Crystal & Case & Method & Remark & Smallest bond length d(Al–Br) [Å] & Largest bonded Al–Br distance [Å] & Shortest adsorbate–surface Al–N distance [Å] & d$_{max}$(Al–N) to the surface [Å] & Perpendicular height above the outermost heavy atom of the adsorbate-free substrate [Å] \\
\hline
AlN(10$\bar{1}$0) with one NH$_{2}$ on each surface Al atom and one H on each surface N atom & Al atom (in AlBr2; bonded to 2 Br, and to 3 N of the surface) of the adsorbed product of the step N-H* + AlBr3 → N-AlBr2* + HBr, coverage 1.08 per nm² & r2SCAN+rVV10 & the product may have lower forms & 2.39 & 2.40 & 1.94 & 2.13 & 0.2 \\